compound & space group & system & method & remark & result \\
\hline
Pt$_3$Cu$_2$ & R-3m, #166 & - & PET-MAD-S 1.6 (machine-learned potential) & - & formation enthalpy -0.2 eV atom⁻¹ \\
W$_3$MoC$_4$ & - & film with its surfaces parallel to the (100) planes, thickness ≈ 7 Å, indexed as {11-20} in the underlying hexagonal cell & DFT (LDA) & - & calculated VBM–CBM gap 0.0 eV \\
Hf$_2$ZrIrAu$_2$Al$_3$ & Amm2, #38 & neutral Au vacancy defect, 36-atom cell, chemical potentials of the pure elements & rev-vdW-DF2 & doubtful: it includes the strain energy of another functional's geometry & E$_{form}$ 3.2 eV \\
MgCuVO$_4$ & Cmcm, #63 & substitutional P impurity at the O site (4-fold site), site fraction 1/16 & hybrid DFT (HSE06) & - & calculated largest energy gap near the Fermi level 1.120 eV; calculated energy of the lowest unoccupied state relative to the highest occupied state 1.120 eV; net spin magnetization integrated over the cell 1 Bohr magnetons; max. atomic spin moment m$_s$ 0.273 Bohr magnetons \\